Computed values

HSE06 hybrid DFT predicts that Pb6Cd4Se4TeS5 [Pm] (-4.5% uniaxial strain along [100]) has a longest distance from Cd to its first shell of neighbours of 3.331 Å.
r2SCAN meta-GGA gives Sc<sub>2</sub>MnRu<sub>3</sub> [P-3m1] a formation energy of -0.38 eV per atom.
WC+SOC predicts that CaCuSb [P6<sub>3</sub>/mmc] has a density of states within about 0.2 eV of the Fermi level of 0.194 states/eV per atom.
PBEsol+DMFT predicts that NbSn<sub>3</sub>S<sub>2</sub>Se<sub>6</sub> [P3m1] has a largest lasting moment of a d shell in the paramagnet of 0.338 μB, a largest instantaneous moment of a d shell of 1.720 μB and a mass enhancement of the quasiparticles of 1.247.